Simulation summary

compound; case; method; remark; transition level above valence band of amorphous In3GaZn2O8 (0/-2) [eV]
Zn_Hf point defect close to the interface of amorphous HfO2 on amorphous In3GaZn2O8; interface 2, depth 5.8 Å into a-HfO2, 6 oxygen neighbors; TASK; "one site in one model; the same calculation in HSE06 missed its lab check"; 0.29